First-principles data

an Al vacancy near the interface of pseudomorphic Al0.5Ga0.5N on GaN(0001), 6.0 Å into the Al0.5Ga0.5N from interface 2, the N face, (000-1), of GaN against Al0.5Ga0.5N, at a site bonded to 4 N by hybrid DFT (HSE06) (remark: one site in one model; one charge is only metastable; the defect moves or rebonds away from this site; not converged with the cell's size; this method missed its lab check) → vertical level above valence band of GaN (charge +4 to +3) 0.59 eV, relaxation energy after the vertical transition (charge +4 to +3) 0.74 eV, mass-weighted displacement ΔQ between the charge states (+4/+3) 1.9 amu^½ Å